crystal & space group & case & functional & remark & calculated band gap [eV] \\
\hline
GeO$_8$SiTi$_2$ & Pmma & on the lattice of Sn2SiGeO8 & DD-r²SCANH & - & 2.92 \\
N$_2$NbO$_6$Sr$_4$Ta & Amm2 & - & TASK & - & 1.62 \\
AlGaSe$_3$ & Cmc2$_1$ & +2.4% biaxial strain in the (010) plane, other dimensions held & DFT (LDA) & - & 1.27 \\
MgMn$_2$O$_5$Sn$_2$ & Cm & - & DFT-r2SCAN & not the ground state; doubtful: so small a gap may close between the k-points & 0.08 \\